Simulation summary

DFT (PBEsol) predicts that Mg2Si2PSbAs2 (space group C2) (remark: doubtful) has a static permittivity of 13.3.